Q: What does MS-B86bl give for a (001)-oriented film of Nb$_{8}$Pd (about 14 Å thick ({110} on the underlying cubic axes), with Zr for the outermost Nb)?
A: The calculated band gap is 0.00 eV.

Q: What does HSE give for a (10$\bar{1}$0)-oriented film of Mg$_{3}$La$_{3}$PdIn$_{2}$ (about 13 Å thick (on the ordered crystal's own axes), with Al for the outermost In)?
A: The calculated band gap is 0.00 eV.

Q: What does LDA+SOC give for 1T-niobium disulfide?
A: The calculated band gap is 0.00 eV.
When NbS2 (2H, P63/mmc) is measured, the band gap is 0 eV (a metal, no gap).

Q: What does SOGGA give for a 2D form of CaTlI$_{3}$ (space group P2$_{1}$/m, no. 11) (1 layer)?
A: The calculated band gap is 3.19 eV.